DFT results

DFT (PBEsol) gives BaSrGeTe5 [P1] a theoretical density of 5.630 g cm⁻³, an average nearest-neighbor distance of 2.898 Å, a cell parameter a of 7.039 Å, a unit-cell parameter b of 7.041 Å, a c lattice constant of 7.152 Å and an average distance d_avg from Ba to the 10 nearest atoms of 3.656 Å.
DFT (r2SCAN) gives ZrNbBi [I4/mmm, No. 139] a theoretical density of 9.681 g cm⁻³, an average nearest-neighbor distance of 3.001 Å, a cell parameter a of 4.238 Å, a c lattice constant of 15.02 Å and a mean distance d_avg of the 9 nearest atoms from the Bi site of 3.009 Å.